- Fe3Ru3Al4Si6 [P-4n2, no. 118], temperature: 300: HSE06 lattice part of the thermal conductivity parallel to c at 300 K (Boltzmann transport theory, HSE06 hybrid DFT) 7.64 W/mK